Calculated properties

Al-terminated CsCl-type NiAl(111) roughened by a half-monolayer strip of its own atoms between two straight steps, steps about 14.0 Å apart, 114 Å² surface cell by r²SCAN (remark: not checked against measurements) -> fraction of reflected electrons with conserved in-plane wavevector 0.32, fraction of electron reflection that is interband 0.11